crystal, symmetry, system, theory, remark, result
the reaction CHCHCH* → C2H2* + CH* on Co/Si-terminated CoSi2(110), -, -, optB88-vdW//rev-vdW-DF2, "the same calculation in rev-vdW-DF2 missed its lab check; the barrier may be too low, as DFT didn't follow the whole path; a much lower path may exist", activation energy (Ea) relative to the adsorbed reactant state 2.20 eV
c-Si, -, "I substitutional, defect charge +2, spin moment 1 μB, 1×10²⁰ defects per cm³, phonon-electron scattering not included", r2SCAN + T-matrix and Boltzmann transport, this method missed its lab check on dopants that give free carriers; leaves out scattering by the defect's spin or reorientation, lattice thermal conductivity κL at 200 K 73.5 W/mK; lattice thermal conductivity κL at 400 K 45.4 W/mK; lattice thermal conductivity κL at 600 K 33.8 W/mK
amorphous Ga-Zn oxide (Ga:Zn = 1:5), -, "O atom (neighbours Zn at 1.95 Å (which has 3 O), Zn at 1.97 Å (4 O), Zn at 2.05 Å (4 O), Zn at 2.10 Å (4 O); 2.95 Å from the defect) at an O vacancy holding one H (charge +1; as H on metal; the missing O was bonded to 2 Ga and 1 Zn; nearest metals Ga at 1.9 Å, Ga at 2.0 Å, Zn at 2.6 Å, Zn at 3.0 Å and Zn at 3.4 Å)", r2SCAN ΔSCF, "not checked against measurements; a learned potential made the glass; without the cell's charged background, about 0.2 eV higher per unit of positive charge", O 1s XPS binding energy shift vs. the mean over O atoms in the defect-free film 0.26 eV
"ZnTe:As (F-43m, [As] = 1.1×10²¹ cm⁻³, 6.25% of the Te sublattice)", -, "ordered neutral dopants, r2SCAN+rVV10 lattice parameters of the pristine host, spin-orbit coupling neglected", DFT-r2SCAN, the same calculation in HSE06 missed its lab check, calculated change in the gap between the host-like VBM and CBM on doping -0.095 eV
NbN, "P-6m2, #187", "Nb-site Rh, chemical-potential range limited by precipitation of the pure elements or by vacancies forming spontaneously, without other compounds as competing phases", PBEsol on r2SCAN geometries, not checked against measurements, "Rh impurity formation energy in the Nb-rich limit, referenced to bulk Rh 3.71 eV; Rh impurity formation energy in the N-rich limit, referenced to bulk Rh 1.05 eV"
atomic H adsorbed on Al/Ni-terminated NiAl(110) precovered with 3.0 (EtCp) per nm², -, A = 1.64 nm², RPBE//rev-vdW-DF2, the same calculation in rev-vdW-DF2 missed its lab check on clean surfaces; the clean surface's cell may differ in width, ΔE_ads relative to the clean surface (positive = weaker adsorption) -0.05 eV
dissociation of adsorbed TaF into adsorbed Ta and F on the Si-terminated TaSi2(10-12) surface precovered with 3.9 Cl per nm², -, A = 1.53 nm², r2SCAN+rVV10//rev-vdW-DF2, the same calculation in rev-vdW-DF2 missed its lab check on clean surfaces' barriers; an adsorbed state may be short-lived, "Ea of the reverse step, with the products adsorbed apart as the reference 0.05 eV"
OsAl, "Pm-3m, #221", "Ta diffusion via vacancies, on the Al sublattice, in a pair with one Al vacancy", DFT-r2SCAN, -, Bader charge on Ta at the saddle point 1.47 e; m_Ta at the TS 0 μ_B; relaxation volume at the saddle point 5.8 Å³; nearest tantalum-osmium distance at the transition state 2.46 Å
diffusive transport of tungsten along the Σ3[1-10](111) symmetric tilt GB in rhodium (fcc), -, -, DFT-PBEsol, the same calculation in r2SCAN missed its lab check, Em of the substitutional W–Rh vacancy pair along [1-10] 2.28 eV; Em of the substitutional W–Rh vacancy pair along [11-2] 2.28 eV
amorphous In-Ga-Zn oxide (In:Ga:Zn = 1:3:2), -, "O atom (bonded to 1 In, 1 Ga and 2 Zn; 3.50 Å from the defect) at an O vacancy holding one H (charge +1; as H on metal; the missing O was bonded to 2 In, 1 Ga and 1 Zn; nearest metals In at 2.0 Å, Zn at 2.1 Å, In at 2.4 Å, Ga at 3.0 Å and Ga at 3.3 Å)", DFT-r2SCAN, "not checked against measurements; a learned potential made the glass; without the cell's charged background, about 0.2 eV higher per unit of positive charge; with the core hole its sign may differ", "ΔEB(O 1s, initial state) with respect to the pristine-film O average 0.21 eV; initial-state ΔBE(O 1s) vs. the same atom without the defect 0.06 eV"
"calcium and niobium co-doped HfO2, antipolar orthorhombic phase (Pbca), at 3.12% and 6.25% of cation sites, respectively", -, "zero external stress, random alloy modelled by one Hf29Nb2CaO64 SQS", r2SCAN+rVV10, -, mean Bader net atomic charge on niobium 2.88 e; mean Bader net atomic charge on hafnium 2.73 e; mean Bader net atomic charge on calcium 1.58 e; mean Bader net atomic charge on oxygen -1.35 e
shorted FeCAP made of (001)-oriented Pca21 Hf0.5Zr0.5O2 and Mo(110) electrodes, -, "8 cation planes thick, ordered alloy, bcc Mo strained to fit the film, single domain, polarization counted from cubic fluorite, with Ge in place of all the outermost cations at its top interface, polarized away from the top interface", r2SCAN+rVV10, not checked against measurements; an interface reacted; the film became distorted at an interface, fraction of the bulk out-of-plane polarization retained at the center of the film 75 %
"TaN(0001) (θ phase), NH-terminated with every next-layer N site filled by NH", -, "reaction N-H* + InMe3 → N-InMe2* + CH4 (first ligand exchange), surface supercell of 0.89 nm²", r2SCAN+rVV10, its electronic state is in doubt, In-N internuclear distance across the new bond in the optimized product structure 2.08 Å
elementary step Si2H6_ad → 2 SiH3_ad on Mo(110) with a F precoverage of 7.1 × 10¹⁴ atoms/cm², -, A = 1.12 nm², harmonic transition-state theory on rev-vdW-DF2, "this method missed its lab check on clean surfaces' barriers; the layer rearranges into a higher form than its reference, and a lower one may exist; an adsorbate has partly split; an adsorbed state may be short-lived; it may split as it lands; no saddle, and the path may rise further", log₁₀ of the forward rate constant kf (s⁻¹) at 200 °C 9.4; log₁₀ of the forward rate constant kf (s⁻¹) at 300 °C 10.0; log₁₀ of the forward rate constant kf (s⁻¹) at 400 °C 10.4
"fluorinated monoclinic ZrO2(-111), with 18.0 F per nm²", -, "reaction Zr(dmae)2* + F* + Hdmae(g) → Zr(dmae)3* + HF(g) (dmae = 2-dimethylaminoethoxide) at a top Zr atom (originally bonded to 6 F; already out on the surface, 6.4 Å from its lattice site), in a rebuilt form of the surface, 1.33 nm² cell", HSE06-D3(BJ)//r2SCAN+rVV10, "not checked against measurements; crowded by its periodic images; includes a rearrangement of the surface; the surface has many rebuilt forms, and lower ones may exist; the surface is metastable, as it has a lower form", ΔE_uptake of the ligand 0.05 eV
a-In–Ga–Zn–O with cation ratio In:Ga:Zn = 1:4:1, -, "O atom (bonded to 1 In and 2 Ga; 3.76 Å from the defect) at interstitial H (charge +1; as a hydroxyl; nearest metals Ga at 2.4 Å, Ga at 2.4 Å, Ga at 2.8 Å, Zn at 2.9 Å and Ga at 3.0 Å)", HSE06 on r2SCAN geometries, such values missed their lab check; a learned potential made the glass, ¹⁷O quadrupolar coupling constant C_Q 6.42 MHz
HCl-induced splitting of Ti(OH)3-OTi(OH)3 (TiO2 model cluster) at its Ti–O bond under aqueous conditions, -, "3 extra explicit H2O, [preassociated etchant] = 1 M, via initial coordination of the entering group to the metal", LC-ωPBE-D3(BJ)/SMD//B3LYP-D4, "this method missed its lab check; includes the metal's uptake of water; the metal may hold too few waters; forms with a further bridge, which can be much lower, were left out", "Gibbs free energy of the reactant complex relative to the separated reactants at 25 °C -31.7 kJ/mol; Gibbs free energy of the first transition state (Ti-Cl bond formation) relative to the separated reactants at 25 °C -14.6 kJ/mol; free energy at 25 °C of the intermediate with the bond unbroken and a new non-aqua ligand on the metal centre, relative to the isolated reactants -22.3 kJ/mol; free energy of the second transition state (Ti–O bond breaking) relative to the isolated reactants at 25 °C 7.5 kJ/mol; Gibbs free energy of the product complex relative to the separated reactants at 25 °C -0.8 kJ/mol"
an O vacancy with added 2 H near the interface of SiO2 on Si(001) (model 3), -, 0.3 Å into the Si from interface 1, DFT-HSE06, one site in one model; shallow levels aren't counted, defect charge stable across the Si bandgap 0.00 e
dissociation of adsorbed CH2CHCH2 into adsorbed CH2CHCH and H on Co/Si-terminated CoSi(100) at a preadsorbed Si coverage of 13.7 nm⁻², -, A = 1.17 nm², harmonic transition-state theory on RPBE//rev-vdW-DF2, "the surface itself rearranges; the layer rearranges into a higher form than its reference, and a lower one may exist", "log₁₀ of the forward rate constant kf (s⁻¹) at 200 °C -7.0; log₁₀ of the forward rate constant kf (s⁻¹) at 300 °C -3.4; log₁₀ of the forward rate constant kf (s⁻¹) at 400 °C -0.9; log10 kb (s⁻¹ per site, unit coverages) at 300 °C -5.5"
monoclinic ZrO2, -, "complex formed by Zr-site Nb and Zr-site Ge, charge 0, spin 1/2, about C1 symmetry, nucleus: Zr with 7 O at 2.05 to 2.28 Å, 3.65 Å from the atom with the most spin", PBEsol on HSE06 geometries, not checked against measurements; this charge is never the stable one, e²qQ/h (⁹¹Zr) -19.5 MHz
(0001)-oriented hexagonal La2O3 with a hydroxylated surface carrying 10.0 OH sites per nm², -, "C atom (in CH3Al; bonded to 3 H and Al) of the adsorbed product of the step O-H* + O-AlMe2* → (O)2AlMe* + CH4 (earlier: AlMe3 monomer binds at O-H and loses Me as CH4), adsorbate coverage of 0.83 per nm²", HSE06 ΔSCF on r2SCAN+rVV10 geometries, "its lab check passed, but had no case like this; one of several forms of this termination; the surface is metastable, as it has a lower form; the product may have lower forms; a little less sure, as it converged slowly", BE(C 1s) relative to E_vac of the surface prior to adsorption (single-line experimental calibration) 287.32 eV
"bare tetragonal SrTiO3(001), SrO-ended", -, "ordered monolayer of the carboxylic acid C9H18O2 (R-COOH → RCOO* + H*, R = octyl, H* on a surface anion), 3.3 × 10¹⁴ molecules/cm², 1 per cell", r2SCAN+rVV10 on rev-vdW-DF2 geometries, this kind of calculation missed its lab check; such changes were mostly too negative, coating-induced vacuum level shift without band bending 1.63 eV
step in which adsorbed CH3CH2C(O)CHCCCH and adsorbed O react to give adsorbed CH2CH2C(O)CHCCCH and adsorbed OH on Ir(100), -, -, harmonic transition-state theory on rev-vdW-DF2, "this method missed its lab check on barriers; a lower path, on which other bonds change too, may exist", "log10 k_fwd (s⁻¹ per site, unit coverages) at 200 °C -0.2; log10 k_fwd (s⁻¹ per site, unit coverages) at 300 °C 2.0; log10 k_fwd (s⁻¹ per site, unit coverages) at 400 °C 3.6; log10 kb (s⁻¹ per site, unit coverages) at 300 °C -0.9"
a-In–Ga–Zn–O with cation ratio In:Ga:Zn = 4:1:1, -, "In atom (neighbours O at 2.06, 2.18, 2.20, 2.20 and 2.55 Å; H at 1.87 Å; nearest metal In at 3.14 Å; 1.87 Å from the defect) at an O vacancy holding two H (charge 0; as two H on metals; the missing O was bonded to 4 In; nearest metals In at 2.1 Å, In at 2.2 Å, In at 2.3 Å, In at 2.4 Å and Ga at 3.2 Å)", LAK ΔSCF on r2SCAN geometries, not checked against measurements; a learned potential made the glass, In 3d XPS binding energy shift vs. the mean over In atoms in the defect-free film 0.18 eV
low quartz SiO2(10-10) with 7.6 vicinal hydroxyls per nm², -, "Cl atom (bonded to Hf; 4.6 Å above the adsorbate-free surface's top heavy atom) of intact adsorbed HfCl4, adsorbate coverage of 0.76 per nm²", r2SCAN+rVV10, -, Cl-Hf bond distance 2.32 Å
P-4m2 phase of GaAlAs2 in which carbon substitutes for 6.25% of the arsenic atoms (1.4×10²¹ dopants per cm³), -, "ordered alloy, periodic dopants in charge state q = 0, undoped lattice parameters from r2SCAN, w/o SOC", HSE06 on r2SCAN geometries, not checked against measurements, impurity scattering potential for holes (rms matrix element times cell volume) at q = 0.78 Å⁻¹ and 0.23 eV from the valence band edge 63 eV Å³
unsupported 6-cation-layer (001) slab cleaved from ferroelectric o-ZrO2 (Pca21), -, "polar along c, 1×2 in-plane supercell, 2 ion pairs adsorbed (OH⁻ on the positive side, H⁺ on the negative side), 1 substitutional barium on zirconium sites and 1 oxygen vacancy per 53 Å² supercell, dopants in the cation plane nearest the positive polar surface", r2SCAN+rVV10, not checked against measurements; includes a lasting rearrangement of the host, ⟨ECoN⟩ of Ba 7.3; average Ba bond length 2.784 Å; ⟨q_Bader⟩ of Ba 1.64 e; closest Ba-to-O-vacancy distance 4.18 Å; bond-vector change averaged over bonds far from the dopants 0.02 Å
ZnO, "P63mc, #186", "WZ, [10-11] tension, other σij = 0", DFT-r2SCAN, this method missed its lab check, ideal strength in tension (first peak of the true stress vs. strain curve) 22.6 GPa; ideal strength to Young's modulus ratio 0.205
bilayer of CdI2-prototype ZnBr2 with antiparallel layers sliding from the AbC AcB to the AbC BaC stacking, -, "site letters run upward through the stack, cations lowercase and anions uppercase", r2SCAN+rVV10, "not checked against measurements; rough, as the fitted sliding curve is poor; the shear stress is rough", peak shear stress between the layers 216 MPa
"aqueous conversion of [TaO(C2H4NO2)(OH)4]²⁻ (distorted octahedral, singlet, ligand bound by 1 amine N) to [TaO(C2H4NO2)(OH)4]²⁻ (octahedral, singlet, ligand bound by 1 carboxyl O)", -, "ligand, in any protonation state: glycinate", PBE0-D3(BJ)/SMD//B3LYP-D4 with no outer waters, not checked against measurements, standard Gibbs free energy change at 25 °C -3.8 kJ/mol
amorphous ternary oxide containing indium and gallium in a mole ratio of 2 to 1, -, "11 O atoms (those within 4 Å of the defect) at interstitial H (charge -1; as H on metal; nearest metals Ga at 1.7 Å, In at 1.9 Å, Ga at 3.0 Å, In at 3.2 Å and In at 3.4 Å)", DFT-r2SCAN, "not checked against measurements; a learned potential made the glass; the structure isn't a minimum in HSE06; usually not the lowest form at this charge; without the cell's charged background, about 0.2 eV higher per unit of positive charge", mean initial-state O 1s core-level shift (CLS) in binding energy vs. the same atoms without the defect -0.22 eV
the aqueous cleavage of the Si-N bond of Si(OH)3-NHSi(NH2)3 (a cluster model of silicon nitride) by acid hydrolysis with H3O⁺, -, "3 further explicit waters, etchant at 1 mol/L, associative path", ωB97M-V/C-PCM//B3LYP-D4, this method missed its lab check; the change with temperature is unreliable; ωB97M-V's Si-N barriers are far below those from measured etch rates, log10 of the pseudo-first-order Eyring rate constant per bond in s⁻¹ at 80 °C and 1 mol/L etchant 4.8; log10 of the pseudo-first-order Eyring rate constant per bond in s⁻¹ at 160 °C and 1 mol/L etchant 6.2